DFT results

formula  symmetry  system  theory  remark  result
Si(001)-(2×1) surface terminated with hydrogen except at the reaction site  -  band of the antisymmetric Si-Cl stretch of Cl bonded to Si (one mode per cell) at the reacting site after the step SiCl2(g) → SiCl2* (at the two atoms of one dimer (bare Ge and bare Ge)), 2.4 nm² surface cell  GGA-PBEsol  the product may have lower forms  mean bond length ⟨r⟩ of the stretching bonds 2.058 Å
bare Mo(110)  -  C atom (in C2H6N; bonded to 3 H and N; one of 2 alike) of reacted Ta(NMe2)5 (split into C8H24N4Ta (on Mo) and C2H6N (on Mo)), coverage 0.89 per nm²  r²SCAN+rVV10  other products may be lower  C-H bond length (min) 1.09 Å; longest C-H bond distance 1.10 Å; C–N bond length 1.46 Å; vertical distance above the highest heavy atom of the adsorbate-free surface 2.7 Å
TaBr3 adspecies on the Si termination of TaSi2(10-12)  -  -  optB88-vdW//rev-vdW-DF2  the same calculation in rev-vdW-DF2 missed its lab check on binding energies; the surface itself rearranges  free energy of adsorption with harmonic vibrational contributions at 200 °C and 10 Pa -2.99 eV; free energy of adsorption with harmonic vibrational contributions at 300 °C and 10 Pa -2.68 eV; free energy of adsorption with harmonic vibrational contributions at 400 °C and 10 Pa -2.38 eV
the gas-phase ion-pair formation e⁻ + In(OH2) → In⁻ + H2O⁺ + e⁻  -  -  ωB97M-V//ωB97X-D3(BJ)  not checked against measurements; an atom's spin-orbit lowering may be too small  thermochemical onset at 0 K 12.35 eV
the reaction CHCHC* → CHCC* + H* on Sc/Si-terminated ScSi(010) (axes c < a < b)  -  -  r²SCAN+rVV10//rev-vdW-DF2  the same calculation in rev-vdW-DF2 missed its lab check  E_a from the adsorbed reactant 1.72 eV
polar orthorhombic (Pca21) ZrO2 with Ba on 3.12% of the cation sites and compensating vacancies on 1.56% of the O sites  -  clamped to the polar phase's (001) plane at +3% biaxial strain, in its own lowest orientation, one quasi-random Zr31BaO63 cell  r²SCAN+rVV10  -  cell volume per cation 35.38 Å³; σ_∥ (mean in-plane stress, tensile positive) 7.5 GPa
gaseous Zr(OEt)3  -  name: triethoxozirconium  ωB97M-V//ωB97X-D3(BJ)  not checked against measurements  ionisation energy (vertical) 5.96 eV; first adiabatic ionization energy 5.74 eV; electron affinity at the fixed neutral geometry 0.18 eV; adiabatic electron affinity E_ea 0.26 eV; VDE (anion) 0.27 eV
anatase (TiO2)_8 containing 1 substitutional Si at Ti positions  -  epitaxial (001) film at 0% misfit strain, P-42m symmetry, axes referred to the undistorted anatase cell, a ≤ b  r²SCAN+rVV10  not checked against measurements; from finite fields, so perhaps 2-3% low  ε_∞,aa 5.74; ε_∞ (E ∥ b) 5.74; c-axis electronic dielectric constant 5.51
zircon-type HfSiO4  -  Hf vacancy defect, q = -1, S = 1/2, approximately C1 symmetry  r²SCAN on HSE06 geometries  this charge is never the stable one  total spin-up minus spin-down population of the Hf atoms -0.01 electrons; total spin-up minus spin-down population of the O atoms 1.02 electrons; total spin-up minus spin-down population of the Si atoms -0.01 electrons
wurtzite AlN  P63mc  interstitial O, neutral, averaged over directions  PBEsol (partly with r²SCAN force constants) + T-matrix and Boltzmann transport  the same calculation in r2SCAN missed its lab check  lattice heat conductivity for 1 × 10¹⁷ defects per cubic centimetre at 300 K 312 W/m-K; phonon heat conductivity for 1 × 10¹⁸ defects per cubic centimetre at 300 K 308 W/m-K; phonon thermal conductivity at 300 K and a defect density of 1 × 10¹⁹ cm⁻³ 277 W/m-K; κ_ph (T = 300 K, N_def = 1 × 10²⁰ cm⁻³) 172 W/m-K; lattice thermal conductivity (LTC) with 1 × 10^21 defects/cm^3 at T = 300 K 66.6 W/m-K
glassy Hf2Si2O5N2  -  reaction Hf-O + H2O → Hf-OH + H-O of one molecule with one Hf-O bond, for one 2.21 Å Hf–O bond chosen for its low-energy transition state, attacked Hf coordinated by 6 O, leaving O by 3 Hf, Hf–O–Hf angles 99° and 137° to that bond  PBE0-D3(BJ) on r²SCAN+rVV10 geometries  a learned potential made the glass; the attacked bond doesn't fully break  calculated Γ-point band gap of the cell at the transition state 5.01 eV; calculated E_g (supercell, Γ, product state) 5.02 eV
one HF molecule on free-standing monolayer 1H-WSe2 with two Se vacancies, one in each face and as close as they can be  -  dissociated and chemisorbed  r²SCAN+rVV10  one such state, which may not be the lowest  calculated E_LUMO − E_HOMO at Γ (79 sheet atoms per periodic cell) 0.89 eV
reaction Ti(N(CH3)2)2Cl2(g) + 11/3 [Al(CH3)2Cl]2(g) + 9/2 H2(g) → Al3Ti(s) + 11/3 Al(CH3)Cl2(g) + 2/3 AlCl3(g) + 2 CH3NCH2(g) + 11 CH4(g)  -  -  optB88-vdW//rev-vdW-DF2  this method missed its lab check, putting depositions too far uphill  reaction energy (electronic) 1.43 eV; free energy change of the reaction at 200 °C, 1 bar of each gas -3.22 eV; free energy change of the reaction at 300 °C, 1 bar of each gas -4.24 eV; free energy change of the reaction at 400 °C, 1 bar of each gas -5.22 eV
TiN  Fm-3m  solute Ag atoms, chemical-potential range limited by precipitation of the pure elements or by vacancies forming spontaneously, without other compounds as competing phases  RPBE on r²SCAN geometries  not checked against measurements  Q_int (equilibrium, Ti-rich, from the most stable site) 7.11 eV; Q_int (equilibrium, N-rich, from the most stable site) 8.87 eV
amorphous 3:1:2 indium-gallium-zinc oxide  -  O atom (bonded to 2 In and 1 Ga; 2.82 Å from the defect) at interstitial H (charge -1; as a hydroxyl; nearest metals Zn at 2.4 Å, Zn at 2.4 Å, In at 2.6 Å, In at 2.7 Å and In at 2.9 Å)  r²SCAN  not checked against measurements; a learned potential made the glass; the structure isn't a minimum in HSE06; it may ionize in a larger cell; metals trap two of the electrons, and in HSE06 such forms are almost never as stable as charge +1; includes a lasting rearrangement of the glass; without the cell's charged background, about 0.2 eV higher per unit of positive charge; with the core hole its sign may differ  initial-state O 1s core-level shift (CLS) from the mean O binding energy in the defect-free film -0.41 eV; change in the atom's initial-state O 1s binding energy on introducing the defect -0.03 eV
amorphous SiO2 surface with 4.1 OH nm⁻²  -  etch step (*O)2SiF(OH) + HCl(g) → (*O)2SiClF + H2O(g) (HCl replacing OH), starting geometry around one Si atom: Si-F bond of 1.59 Å, Si-O bonds of 1.59, 1.61 and 1.63 Å, in a cell of 1.45 nm²  r²SCAN+rVV10  not checked against measurements; one patch of a glass that a learned potential made; one site of one small amorphous model; the reference surface relaxed to a lower form; the surface is metastable, as it has a lower form  energy of adsorption before the reaction step (negative if bound) -0.34 eV; ΔE_r from isolated reactants to desorbed products 0.30 eV; reaction energy before product desorption, relative to the separated reactants -0.24 eV; ΔE_des of the gaseous product 0.54 eV
aqueous cleavage of the Al-N bond of Al(OH)2(H2O)-NHAl(OH)2(H2O) (a cluster model of AlN) by H2O2 (keeping its O-O bond)  -  3 additional explicit water molecules, 1 M etchant, pathway in which the metal first binds the incoming group  DLPNO-CCSD(T)/CBS//B3LYP-D4 plus ωB97M-V/SMD solvation  this method missed its lab check; the metal has fewer neighbors than in many solids, so may react far more easily than its film; the metal may hold too few waters; ωB97M-V's barriers on metals are below measured ones; forms with a further bridge, which can be much lower, were left out  overall free-energy barrier ΔG‡ (25 °C, largest climb from the reactants or any earlier minimum) 62.1 kJ/mol; lg(k/s⁻¹) per bond from Eyring theory at 25 °C and c(etchant) = 1 mol/L 1.9
the aqueous cleavage of the Si-Si bond of Si(OSiH3)2(SiH3)-SiH3 (a cluster model of silicon under its native oxide) by F⁻  -  3 further explicit waters, etchant at 1 mol/L, associative path  PBE0-D3(BJ)/SMD//B3LYP-D4  this method missed its lab check  ΔG of the reactant complex vs. separated reactants (25 °C) 35.4 kJ/mol; ΔG of the first intermediate (adduct) vs. separated reactants at 25 °C 36.0 kJ/mol; ΔG‡ of TS2 (Si–Si scission, 25 °C) measured from the separated reactants 56.1 kJ/mol; ΔG(IM2) relative to isolated reactants (bond cleaved, new group on central atom, T = 25 °C) 52.4 kJ/mol; free energy of the H-transfer transition state TS3 relative to the isolated reactants at 25 °C 66.2 kJ/mol; ΔG_PC relative to isolated reactants (T = 25 °C) -59.5 kJ/mol
W  Im-3m  Ag solute substituting for W at the screw dislocation with Burgers vector 1/2⟨111⟩, 1/2⟨111⟩ dislocation, line along ⟨111⟩, one defect every 8.2 Å along the dislocation  GGA-PBEsol  -  bulk value of the shortest Ag bond length 2.77 Å; Lowdin charge of Ag, bulk 0.62 e
a-Si3N4 surface bearing 4.3 NH2 groups and 4.3 NH groups per nm²  -  reaction N-H* + SiMe3(NHSiMe3) → N-SiMe3* + SiMe3(NH2) (SiMe3(NHSiMe3) = hexamethyldisilazane), cell footprint 1.16 nm², gas pressure set to 10 Pa  transition-state theory on optB88-vdW//r²SCAN+rVV10  r2SCAN+rVV10 missed its lab check on sticking probabilities; its edge-sharing tetrahedra may be unusually reactive; one patch of a glass that a learned potential made; the slab has a lower form  activation energy of the reaction from the adsorbed state, from the local Arrhenius slope at 250 °C 1.63 eV; log10 of the rate constant from the adsorbed state in s⁻¹ at 250 °C -3.6; decadic logarithm of the reverse reaction rate constant, k in s⁻¹, at 250 °C -5.5; log10 of the reaction probability per surface collision at 250 °C -13.2
the gas-phase ligand exchange NiCl2 + Si2H6 → NiHCl + SiH3SiH2Cl  -  -  transition-state theory with Eckart tunneling on ωB97M-V//ωB97X-D3(BJ)  not checked against measurements  log10(k_∞/cm³ molecule⁻¹ s⁻¹) at 100 °C -19.5; log10(k_∞/cm³ molecule⁻¹ s⁻¹) at 200 °C -18.3; log10(k_∞/cm³ molecule⁻¹ s⁻¹) at 300 °C -17.5; log10(k_∞/cm³ molecule⁻¹ s⁻¹) at 400 °C -16.9
HfCl4 + SiH2 → Hf(SiH2Cl)Cl3 (insertion, gas phase)  -  -  r²SCAN-D4//ωB97X-D3(BJ)  the same calculation in ωB97M-V missed its lab check on transition metals' reaction enthalpies; the bond is only partly broken in the product  ΔH of reaction at 298 K -141.6 kJ/mol
surface-hydroxylated m-HfO2(-111) (2.3 OH_t and 2.3 OH_br per nm²)  -  Zr atom (bonded to 3 N and 5 C) of intact adsorbed ZrCp(NMe2)3, at a coverage of 0.76/nm²  PBEsol ΔSCF on r²SCAN+rVV10 geometries  not checked against measurements; less sure for a transition metal in a compound  core-level Zr 3d5/2 binding-energy shift (relative to Zr bonded to 3 N and 5 C in gaseous ZrCp(NMe2)3) 0.69 eV
amorphous In-Zn-O with In:Zn = 2:1  -  Zn atom (with a share of the trapped electrons; neighbours O at 1.90, 1.94 and 2.19 Å; nearest metal In at 2.72 Å; 1.76 Å from the defect) at an O vacancy holding one H (charge -1; as H on metal; the missing O was bonded to 3 In and 1 Zn; nearest metals Zn at 1.8 Å, In at 1.8 Å, In at 2.2 Å, Zn at 2.9 Å and In at 3.2 Å)  LAK on r²SCAN geometries  such values missed their lab check; a learned potential made the glass; it may ionize in a larger cell; metals trap two of the electrons, and in HSE06 such forms are almost never as stable as charge +1  ⁶⁷Zn C_Q 27.2 MHz; asymmetry parameter of the nuclear quadrupole interaction 0.57
N dangling bond (backed by two Si and one Ga) near the interface of Si3N4 on the polar faces of Al0.25Ga0.75N  -  1.5 Å into the amorphous Si3N4 from interface 1, the metal face, (0001), of Al0.25Ga0.75N against Si3N4, total charge 0, reaction: N• + H2 → N-H + H  LC-ωPBE  one path at one site in one model; the bonds that change differ from those named; the released atom ends up bonded, not free; more than one step, with one saddle converged; not checked against measurements  transition-state energy relative to the isolated neutral dangling bond and gas-phase H2 1.27 eV
amorphous 5:1:3 indium-gallium-zinc oxide  -  Zn atom (bonded to 4 O; to 5 O without the defect; 2.54 Å from the defect) at an O vacancy holding two H (charge 0; as two H on metals; the missing O was bonded to 3 In and 1 Zn; nearest metals In at 2.0 Å, In at 2.5 Å, Zn at 2.5 Å, In at 2.7 Å and In at 2.8 Å)  r²SCAN  such values missed their lab check; a learned potential made the glass; includes a lasting rearrangement of the glass  ⁶⁷Zn C_Q 42.1 MHz; asymmetry parameter of the nuclear quadrupole interaction 0.24
a C dangling bond (backed by three Si) near the interface of SiO2 on the polar faces of 4H-SiC (model 4)  -  1.0 Å into the 4H-SiC from interface 2, the C face, (000-1), of 4H-SiC against SiO2  HISS  one site in one model; one charge is only metastable; the same calculation in HSE06 failed its lab check  Fermi level above the 4H-SiC VBM at which charge states +1 and 0 have equal formation energy -0.17 eV
MoOCl3 adsorbed on Mo/Si-terminated tetragonal MoSi2(110)  -  -  rev-vdW-DF2  -  nearest surface Si distance from adsorbate Mo 2.50 Å; shortest adsorbate-surface Mo-Mo bond length 2.87 Å; nearest surface Mo distance from adsorbate Cl 2.53 Å; nearest surface Mo distance from adsorbate O 2.05 Å; r_max(Mo–Cl), adsorbate-internal bonds 2.50 Å; Mo-O bond length of the adsorbed species 1.82 Å
initially bare GaN(10-10) surface at HF coverage of 1.0 nm⁻²  -  0.99 nm² supercell  r²SCAN+rVV10  -  shift of the vacuum level from the unmodified surface, relative to the potential deep in the slab 0.45 eV
the gas-phase reaction SnH2 → Sn + H2  -  -  PBE0-D3(BJ)  not checked against measurements; spin-orbit coupling is treated only roughly  enthalpy change of the reaction at 298 K 60.4 kJ/mol; ΔS of reaction at T = 298 K and p = 1 bar 69 J/(mol K)
amorphous InGaZnO4 of low density (5.24 g/cm³)  -  O atom (neighbours Ga at 1.79 Å (which has 4 O), Ga at 1.87 Å (5 O), Zn at 1.91 Å (4 O)), defect-free, quenched sample 3, 1 eV broadening, energy scale calibrated to ZnO's measured peak  r²SCAN with half a core hole  not checked against measurements; a learned potential made the glass  O K-edge σ_abs at peak 1 of 2 0.98 Mb; X-ray absorption cross-section σ at the 2nd of 2 O K-edge peaks 1.37 Mb
H2O/2OH defect from one additional water molecule in amorphous In-Ga-Zn-O (cation composition 4:2:3)  -  averaged over sites lining the voids  HSE06  a learned potential made the glass; not checked against measurements, and a related check on crystals missed  energy of the dissociated state (two OH groups) relative to the molecular state -0.58 eV